DFT results

## LaCl3(10-10), reaction La(hfac)2* + Cl* + Hhfac(g) → La(hfac)3* + HCl(g) at a top La atom (originally bonded to 8 Cl), 1.96 nm² cell
RPBE//r2SCAN+rVV10 results
remark: not checked against measurements; a state may be metastable
ΔE$_{rxn}$ for the ligand-uptake step: 1.09 eV

## fluorinated rutile SnO$_{2}$(110) (9.3 F/nm²), reaction Sn(acac)2* + F* + Sn(acac)2(g) → Sn(acac)3* + SnF(acac)(g) at a top Sn atom (originally bonded to 5 O and 1 F), surface unit cell of 1.29 nm²
HSE06-D3(BJ)//r2SCAN+rVV10 results
remark: not checked against measurements; a state may be metastable; crowded by its periodic images; sensitive to the slab's thickness
ΔE$_{rxn}$ for the ligand-uptake step: 0.57 eV

## HfF4(100) with one added HfF4 unit, reaction Hf(CH3)* + F* + CH4(g) → Hf(CH3)2* + HF(g) at the added Hf atom (originally bonded to 6 F), 1.52 nm² cell
r2SCAN+rVV10 results
remark: not checked against measurements
ΔE$_{rxn}$ for the ligand-uptake step: 2.46 eV

## β-ZrF$_{4}$(100) with one additional formula unit of ZrF$_{4}$, reaction Zr* + F* + Hacac(g) → Zr(acac)* + HF(g) at the added Zr atom (originally bonded to 6 F), surface unit cell of 1.54 nm²
rev-vdW-DF2//r2SCAN+rVV10 results
remark: not checked against measurements
ΔE$_{rxn}$ for the ligand-uptake step: -0.71 eV

## Cl-covered monoclinic HfO$_{2}$($\bar{1}$11), 9.2 Cl atoms/nm², reaction Hf* + CO(g) → Hf(CO)* at a top Hf atom (originally bonded to 4 O and 3 Cl), surface unit cell of 1.31 nm²
ωB97M-V//r2SCAN+rVV10 results
remark: not checked against measurements; includes the strain of a crowded layer; may include a rearrangement of the surface
ΔE$_{rxn}$ for the ligand-uptake step: -0.29 eV

## amorphous HfOF$_{2}$, reaction Hf(CH3)* + F* + CH4(g) → Hf(CH3)2* + HF(g) at a top Hf atom (originally bonded to 6 F), surface unit cell of 1.39 nm²
HSE06-D3(BJ)//r2SCAN+rVV10 results
remark: not checked against measurements; one site of one small amorphous model
ΔE$_{rxn}$ for the ligand-uptake step: 2.50 eV

## LaF$_{3}$ (0001), reaction La* + F* + Al(CH3)3(g) → La(CH3)* + AlF(CH3)2(g) at a top La atom (originally bonded to 9 F), surface unit cell of 1.33 nm²
RPBE//r2SCAN+rVV10 results
remark: not checked against measurements
ΔE$_{rxn}$ for the ligand-uptake step: 1.03 eV

## bare β-Ga2O3(010), reaction Ga(HCOO)2* + HCOOH(g) → Ga(HCOO)3* + H* (on O) at a top Ga atom (originally bonded to 3 O), 1.37 nm² cell
ωB97M-V//r2SCAN+rVV10 results
remark: not checked against measurements; a state may be metastable; the surface is metastable, as it has a lower form
ΔE$_{rxn}$ for the ligand-uptake step: -1.96 eV

## ScF3(100) at its fivefold site, reaction Sc(py)* + pyridine(g) → Sc(py)2* (py = pyridine) at a top Sc atom (originally bonded to 5 F), 1.62 nm² cell
ωB97M-V//r2SCAN+rVV10 results
remark: not checked against measurements; a state may be metastable
ΔE$_{rxn}$ for the ligand-uptake step: -0.48 eV

## clean bixbyite Y$_{2}$O$_{3}$(111), reaction Y* + Hacac(g) → Y(acac)* + H* (on O) at a top Y atom (originally bonded to 5 O), surface unit cell of 1.94 nm²
r2SCAN+rVV10 results
remark: not checked against measurements; a state may be metastable
ΔE$_{rxn}$ for the ligand-uptake step: -3.22 eV

## NiCl$_{2}$ (10$\bar{1}$4), reaction Ni(CO)* + CO(g) → Ni(CO)2* at a top Ni atom (originally bonded to 5 Cl), surface unit cell of 1.44 nm²
r2SCAN+rVV10 results
remark: not checked against measurements
ΔE$_{rxn}$ for the ligand-uptake step: 0.12 eV

## CuCl$_{2}$ (001), reaction CuI* + Cl* + HI(g) → CuI2* + HCl(g) at a top Cu atom (originally bonded to 4 Cl), surface unit cell of 1.67 nm²
RPBE//r2SCAN+rVV10 results
remark: not checked against measurements; a lower magnetic state may exist; its electronic state is in doubt
ΔE$_{rxn}$ for the ligand-uptake step: -1.04 eV

## fluorinated ($\bar{1}$11) surface of monoclinic ZrO$_{2}$ with 18.0 F atoms per nm², reaction Zr(CH3)2* + F* + CH4(g) → Zr(CH3)3* + HF(g) at a top Zr atom (originally bonded to already come out onto the surface, 6.4 Å from its site, and has 6 F), reconstructed surface, 1.33 nm² cell
rev-vdW-DF2//r2SCAN+rVV10 results
remark: not checked against measurements; includes a rearrangement of the surface; the surface has many rebuilt forms, and lower ones may exist; the surface is metastable, as it has a lower form
ΔE$_{rxn}$ for the ligand-uptake step: 2.43 eV

## (01$\bar{1}$2) face of α-AlF$_{3}$ after addition of one AlF$_{3}$ formula unit, reaction Al* + F* + Ga(NMe2)3(g) → Al(NMe2)* + GaF(NMe2)2(g) at the added Al atom (originally bonded to 5 F), surface unit cell of 1.92 nm²
ωB97M-V//r2SCAN+rVV10 results
remark: not checked against measurements
ΔE$_{rxn}$ for the ligand-uptake step: -0.42 eV

## pristine wurtzite ZnO(10$\bar{1}$0), reaction ZnCl2(N2H4)* + N2H4(g) → ZnCl2(N2H4)2* at a top Zn atom (originally bonded to 3 O), surface unit cell of 1.34 nm²
ωB97M-V//r2SCAN+rVV10 results
remark: not checked against measurements; a state may be metastable; the last uptake includes an O atom's return to its site
ΔE$_{rxn}$ for the ligand-uptake step: -0.80 eV

## (111) face of β-PbF$_{2}$, reaction Pb* + F* + Hhfac(g) → Pb(hfac)* + HF(g) at a top Pb atom (originally bonded to 7 F), surface unit cell of 1.35 nm²
HSE06-D3(BJ)//r2SCAN+rVV10 results
remark: not checked against measurements
ΔE$_{rxn}$ for the ligand-uptake step: -0.32 eV